Simulation summary

rhombohedral PdCrO$_2$ (R$\bar{3}$m) | r2SCAN+U (remark: metallic, and in good metals electrons carry most of the heat) | carrier thermal conductivity LσT at 300 K calculated with PBEsol: 110 W/mK | Pugh's ratio B/G: 2.60 | speed of sound (longitudinal): 6.38 km/s | transverse sound velocity: 3.22 km/s | average acoustic velocity: 3.61 km/s | Debye temperature θ$_D$: 480 K | minimum lattice thermal conductivity: 1.4 W/mK